Simulation summary

[PET-OMat-S (machine-learned potential)] Ta2VP3 [P-6]: average volume per atom = 17.1 Å^3/atom